At the r²SCAN level, ordered LaGa$_{1.5}$Al$_{2.5}$ (P$\bar{4}$m2) shows a wavelength at the reflectance minimum of 500 nm and a reflectance R(λ$_{dip}$) of 57 %.

At the r²SCAN+rVV10 level, NbIBrCl2 (Immm) shows a chlorine 3p band centre (filled states only, valence band top at zero) of -2.92 eV.

At the r²SCAN level, Co$_5$Y$_2$B$_4$ (Fmmm) shows an yttrium 4d density of states at the Fermi energy per eV per yttrium atom of 0.36, a cobalt 3d density of states at the Fermi energy per eV per cobalt atom of 0.36 and a boron 2p density of states at the Fermi energy per eV per boron atom of 0.11.

According to r²SCAN+rVV10, K$_2$Ge$_3$As$_3$ (Pnnm) has a VB1–VB2 splitting of 0.00 eV.

At the r²SCAN level, Sn$_6$Co$_6$Ti (P6/mmm) shows an elastic tensor component C$_{11}$ of 207 GPa, an elastic tensor component C$_{12}$ of 96.9 GPa, an elastic tensor component C$_{13}$ of 71.0 GPa, an elastic tensor component C$_{33}$ of 289 GPa and an elastic tensor component C$_{44}$ of 66.3 GPa.

At the r²SCAN level, AgPdLa (Pnma) shows an average QTAIM charge of La of 1.48 e, an average QTAIM charge of Pd of -1.02 e and an average QTAIM charge of Ag of -0.46 e.

At the r²SCAN+U shifted to the HSE06 gap level, VCr$_3$Na$_3$O$_8$ (C2) shows an energy at which direct absorption first reaches 1 per micrometre of 3.46 eV, a calculated absorption edge offset above E$_g$ of 0.61 eV, an energy at which direct absorption first reaches 10 per micrometre of 4.85 eV, a linear absorption coefficient (direct transitions, 589 nm) of 0.00 per μm and a η$_{max}$ of an ideal 0.5 μm thick solar cell (direct transitions only) of 1.8 %.

At the r²SCAN+rVV10 level, NbCs$_2$I$_4$F$_2$ (I4/mmm) shows a m$_e$* (∥ ab) of 24 m₀ and an electron effective mass along c of 16 m₀.

At the r²SCAN level, CuMoTiHf (P4mm) shows an elastic tensor component C$_{11}$ of 230 GPa, an elastic tensor component C$_{12}$ of 129 GPa, an elastic tensor component C$_{13}$ of 102 GPa, an elastic tensor component C$_{33}$ of 204 GPa, an elastic tensor component C$_{44}$ of 41.9 GPa and an elastic tensor component C$_{66}$ of 42.3 GPa.

At the r²SCAN shifted to the HSE06 gap level, WBi$_2$O$_6$ (P4$_2$/mnm) shows a calculated absorption edge offset above E$_g$ of 0.36 eV, an energy at which direct absorption first reaches 10 per micrometre of 2.94 eV, a linear absorption coefficient (direct transitions, 589 nm) of 0.00 per μm and a η$_{max}$ of an ideal 0.5 μm thick solar cell (direct transitions only) of 6.7 %.

According to r²SCAN shifted to the HSE06 gap, V$_5$KS$_8$ (Cm) has a refractive index extrapolated to infinite wavelength of 3.27, a high-frequency relative permittivity of 10.7, a real part of the complex refractive index at 589 nm of 3.28, a Δn(λ → ∞) of 0.268, a birefringence Δn at 589 nm of 0.598 and an energy at which direct absorption first reaches 1 per micrometre of 1.43 eV.

According to r²SCAN, Rh$_7$Y$_4$P$_6$ (Im$\bar{3}$m) has a first-neighbor distance r(Rh–P) of 2.49 Å and a first-neighbor distance r(Y–Rh) of 2.89 Å.